{"compound": "ScTi2O5", "space_group": "C2/c", "system": "(11-2)-oriented surface", "method": "r2SCAN meta-GGA", "surface energy [J/m²]": 1.20}
{"compound": "Ta4Fe2N", "space_group": "Fd-3m", "system": "(100)-oriented surface", "method": "r2SCAN meta-GGA", "surface energy [J/m²]": 3.26}
{"compound": "defect chalcopyrite cadmium thiogallate", "space_group": "I-4", "system": "(101)-oriented surface", "method": "r2SCAN meta-GGA", "remark": "may be polar", "surface energy [J/m²]": 0.55}
{"compound": "KRhCd3", "space_group": "Imma", "system": "(001)-oriented surface", "method": "r2SCAN meta-GGA", "surface energy [J/m²]": 0.64}
{"compound": "Mn2Fe3Al3", "space_group": "Immm", "system": "(010)-oriented surface", "method": "r2SCAN meta-GGA", "surface energy [J/m²]": 1.93}
{"compound": "ScHf3Si4", "space_group": "Pm", "system": "(012) surface", "method": "r2SCAN meta-GGA", "surface energy [J/m²]": 1.53}
{"compound": "NaCu6In6", "space_group": "Immm", "system": "(110)-oriented surface", "method": "r2SCAN meta-GGA", "surface energy [J/m²]": 0.77}
{"compound": "LiPdCu", "space_group": "P4mm", "system": "(001)-oriented surface", "method": "r2SCAN meta-GGA", "surface energy [J/m²]": 1.04}
{"compound": "Y6Cu2Ag", "space_group": "P-62m", "system": "(11-21) surface", "method": "r2SCAN+rVV10", "surface energy [J/m²]": 1.28}
{"compound": "CuHg2AlSe4", "space_group": "I-4", "system": "(110)-oriented surface", "method": "r2SCAN meta-GGA", "remark": "perhaps lowered by a distortion", "surface energy [J/m²]": 0.44}
{"compound": "AgAuS2", "space_group": "C2/m", "system": "(100) surface", "method": "r2SCAN+rVV10", "surface energy [J/m²]": 0.34}
{"compound": "strontium indium sulfide (SrIn2S4)", "space_group": "Pnma", "system": "(010)-oriented surface", "method": "r2SCAN+rVV10", "surface energy [J/m²]": 0.78}
{"compound": "MgAu2Ga", "space_group": "P63/mmc", "system": "(11-20)-oriented surface", "method": "r2SCAN meta-GGA", "surface energy [J/m²]": 1.00}
{"compound": "Tc5Si3", "space_group": "I4/mcm", "system": "(321)-oriented surface", "method": "r2SCAN meta-GGA", "surface energy [J/m²]": 2.43}
{"compound": "Th5Rh2", "space_group": "C2/c", "system": "(110)-oriented surface", "method": "r2SCAN meta-GGA", "surface energy [J/m²]": 1.29}
{"compound": "Sr3Nb2O8", "space_group": "R-3m", "system": "(01-15)-oriented surface", "method": "r2SCAN meta-GGA", "surface energy [J/m²]": 0.72}